{"formula": "BaMnSO", "sg": "P21/m", "xc": "DFT-HSE06", "shortest distance from Mn to its first shell of neighbours [Å]": 1.988, "longest distance from Mn to its first shell of neighbours [Å]": 1.988}